DFT results

Crystal	System	Method	Remark	Result
bare Cu(100)	C atom (in C6H16NSi; bonded to 3 H and C; one of 4 alike) of reacted SiH3(NiPr2) (split into C6H16NSi (on Cu) and H (on Cu)), coverage 0.99 per nm²	RPBE ΔSCF on r2SCAN+rVV10 geometries	its lab check passed, but had no case like this; other products may be lower; the hole is probably overscreened in this small cell; a charge-transfer final state, so the main line may lie higher	core-level C 1s binding energy (from the Fermi level, calibrated to one measured line) 285.10 eV
CH<sub>3</sub>OH adsorbed on Rh(111) with an F precoverage of 9.9 nm⁻²	1.01 nm² cell	RPBE//rev-vdW-DF2	the same calculation in rev-vdW-DF2 missed its lab check on clean surfaces	adsorption energy (negative if bound) -0.77 eV; change in adsorption energy from the clean surface (positive if weaker) -0.74 eV
O vacancy near the interface of a Hf<sub>0.5</sub>Zr<sub>0.5</sub>O<sub>2</sub> and SiO<sub>2</sub> bilayer on Si(001), Hf<sub>0.5</sub>Zr<sub>0.5</sub>O<sub>2</sub> outermost	1.7 Å into the amorphous Hf0.5Zr0.5O2 from interface 2, the first interface of SiO2 with Hf0.5Zr0.5O2, at a site bonded to 3 Hf	HSE	one site in one model; this method missed its lab check	isotropic Hf-177 hyperfine coupling of the atom with the most spin (charge state +1) 163.0 MHz
amorphous In-Zn oxide (In:Zn = 2:1)	O atom (bonded to 3 In and 1 Zn; 3.08 Å from the defect) at an O vacancy holding two H (charge +2; as one H on metal and a hydroxyl; the missing O was bonded to 1 In and 2 Zn; nearest metals Zn at 1.7 Å, In at 2.1 Å, Zn at 2.5 Å, In at 3.4 Å and In at 3.5 Å)	r²SCAN	not checked against measurements; a learned potential made the glass; without the cell's charged background, about 0.2 eV higher per unit of positive charge; with the core hole its sign may differ	initial-state O 1s binding-energy shift (relative to its element's mean in the defect-free film) 0.36 eV; initial-state O 1s binding-energy shift (relative to the same atom without the defect) 0.13 eV